Simulation summary

HSE06 hybrid DFT predicts that Hf3TeSe8 (R-3m) has a calculated smallest direct gap of 1.659 eV and a hole mass (harmonic mean over directions) of 0.457 m_e.
HISS+SOC predicts that TiRu2 (Fd-3m) (in the unit cell of TiCo2) (remark: without LO-TO splitting) has a highest zone-center phonon of 518 cm-1.
PET-MAD-S 1.6 (machine-learned potential) predicts that Rb2ZrClI2Br3 (Fmm2) has a formation energy of -1.90 eV/atom.
GGA-PBEsol gives AgCuIn2Te4 (I-42m) (+2% biaxial strain in the (001) plane, other dimensions held) (remark: without LO-TO splitting) a highest zone-center phonon of 163 cm-1.
PET-MAD-S 1.6 (machine-learned potential) gives Cs2Ac2SeS3 (Pm) (-0.8% [100] uniaxial strain) an energy relative to the unstrained cell of 0.349 meV/atom and a uniaxial stress, positive in tension of -0.385 GPa.
DFT-LDA predicts that MgGa2SiN4 (I-42m) (9 GPa) has a volume of 10.5 Å³/atom.
PET-MAD-S 1.6 (machine-learned potential) gives SiTeS (I2_12_12_1) a shear modulus (Hill average) of 16.39 GPa, a Young's modulus (Hill average) of 40.06 GPa, a highest zone-centre vibration of the computed cell of 490.8 cm⁻¹, an energy of mixing from SiS2 and SiTe2 in the I-42d structure of 38.17 meV/atom, a Poisson's ratio (Hill average) of 0.223 and a longitudinal speed of sound in a polycrystal of 3.536 km/s.
GGA-PBEsol gives NbPtGa (F-43m) (remark: without LO-TO splitting) a highest zone-center phonon of 215 cm-1.
HSE06+D3(BJ) gives InAlGa2TeSe3 (Cm) a volume of 26.2 Å³/atom.
PBEsol+D3 predicts that NaLiMg2I6 (Cm) has a hole mass (harmonic mean over directions) of 2.299 m_e.
mBEEF gives Nb3Mo3Al2 (R32) a formation energy of -0.25 eV/atom.
MS0 predicts that MgScZr2 (P4mm) has a formation energy of -0.01 eV/atom.
SCAN+rVV10 predicts that InAl4Sb5 (I-4) has a calculated smallest direct gap of 1.352 eV.
OFR2 gives ZrZn2Ga (I4/mmm) (in the unit cell of ZrAu2Ga) a calculated band gap of 0.00 eV.
HSE06 hybrid DFT predicts that PdPtB2 (I-4m2) (4.5 GPa) has a volume of 13.1 Å³/atom.
HSE06 hybrid DFT predicts that NbPt2 (Immm) (+1% [010] uniaxial strain) has a calculated band gap of 0.00 eV.